DFT results

With rev-vdW-DF2, we obtain for an isolated Ga adatom on the clean, Ti-terminated TiN(111) surface (remark: the same calculation in r2SCAN+rVV10 missed its lab check on barriers; the program warned about an electronic state) a hopping diffusion barrier E_hop along the lowest-barrier direction of 0.210 eV.
Calculations on a single Ta adatom on Rh(111) under 3% of biaxial tension with r2SCAN+rVV10 (remark: not checked against measurements; the slab's magnetism may be an artefact) yield a hopping diffusion barrier E_hop along the lowest-barrier direction of 0.417 eV.
With r2SCAN+rVV10, we obtain for an individual gold atom adsorbed on the (0001) surface of ruthenium under an equibiaxial compressive strain of 1.5% (remark: not checked against measurements; the program warned about an electronic state) a hopping diffusion barrier E_hop along the lowest-barrier direction of 0.105 eV.
Calculations on a lone Al adatom on an Cu-doped Al(111) surface (1/4 of top-layer sites substituted) with r2SCAN+rVV10 (remark: not checked against measurements; the added element's arrangement is assumed) yield a hopping diffusion barrier E_hop along the lowest-barrier direction of 0.698 eV and a surface exchange barrier of 0.419 eV.
Calculations on a single bismuth atom on the (100) face of palladium with r2SCAN+rVV10 (remark: this method missed its lab check on barriers; the slab's magnetism may be an artefact) yield a hopping diffusion barrier E_hop along the lowest-barrier direction of 1.027 eV and a surface exchange barrier of 1.187 eV.
Calculations on a single Al adatom on V(110) with r2SCAN+rVV10 (remark: this method missed its lab check on barriers; the slab's magnetism may be an artefact) yield a hopping diffusion barrier E_hop along the lowest-barrier direction of 0.109 eV.
Calculations on a single Ir adatom on Nb(110) with DFT (PBEsol) (remark: the same calculation in r2SCAN+rVV10 missed its lab check on barriers) yield a hopping diffusion barrier E_hop along the lowest-barrier direction of 0.625 eV.
Calculations on a single nitrogen atom on the (111) face of gold with DFT (PBEsol) (remark: the same calculation in r2SCAN+rVV10 missed its lab check on barriers) yield a hopping diffusion barrier E_hop along the lowest-barrier direction of 0.687 eV.
With rev-vdW-DF2, we obtain for a single V atom adsorbed on monolayer 1T-ZrS2 (remark: the same calculation in r2SCAN+rVV10 missed its lab check on barriers) a hopping diffusion barrier E_hop along the lowest-barrier direction of 1.048 eV.
Calculations on one W atom adsorbed on Ta(110) containing 25 at.% W in the topmost layer with r2SCAN+rVV10 (remark: not checked against measurements; the added element's arrangement is assumed) yield a hopping diffusion barrier E_hop along the lowest-barrier direction of 1.467 eV.
With r2SCAN+rVV10, we obtain for a single W adatom on Cu(111) with Pb in a quarter of its top layer (remark: not checked against measurements; the adatom is metastable, as it's lower once it enters or rearranges the surface; functionals disagree on its spin; the added element's arrangement is assumed) a hopping diffusion barrier E_hop along the lowest-barrier direction of 0.746 eV and a surface exchange barrier of 1.068 eV.
With DFT (PBEsol), we obtain for a single rhenium atom on the (100) face of iridium (remark: the same calculation in r2SCAN+rVV10 missed its lab check on barriers) a hopping diffusion barrier E_hop along the lowest-barrier direction of 1.635 eV and a surface exchange barrier of 0.856 eV.